Simulation summary

Within one-shot HSE06 on r²SCAN+rVV10 orbitals and geometries, a free-standing ZrO2 slab (parent phase: polar orthorhombic Pca21, orientation: (111), cation layers: 5) (polar axis [001], H2O-covered surfaces (6 H2O/46 Å² each)) (remark: not checked against measurements; some molecules are loosely bound and turn easily; sensitive to the arrangement of H; the k-mesh can miss a band edge) is found to have an ionization energy at the positive polar face of 5.26 eV, an IP (P⁻ surface) of 8.00 eV, an electron affinity E_vac − E_C on the side with positive bound polarization charge of 0.74 eV, an electron affinity (negative polarization face) of 3.49 eV and a calculated band gap (counting any surface states) of 4.5 eV.
The reaction N-H* + ZrCl4 → N-ZrCl3* + HCl on a-Si3N4 surface bearing 4.3 NH2 groups and 4.3 NH groups per nm² (surface cell area 1.16 nm²) was studied in r²SCAN+rVV10 (remark: not checked against measurements; its edge-sharing tetrahedra may be unusually reactive; one patch of a glass that a learned potential made; the slab has a lower form), where its reaction energy to the adsorbed products, relative to the separated reactants equals -0.90 eV, its overall energy change of reaction from isolated reactants to isolated products equals -0.45 eV and its E_des of the gaseous product equals 0.45 eV.
the reaction HCl* → Cl* + H* on Si-terminated PtSi(011) (axes b < a < c) was studied in optB88-vdW//rev-vdW-DF2 (remark: the same calculation in rev-vdW-DF2 missed its lab check), where its forward barrier E_a,fwd, referenced to the adsorbed reactant equals 0.18 eV and its E_a,app (from the gas-phase reactant) equals -0.10 eV.
Within ωB97M-V without VV10//ωB97X-D3(BJ), gaseous Zn(CH2Ph)Cl (name: (benzyl)chlorozinc) is found to have a dipole moment of 2.35 D.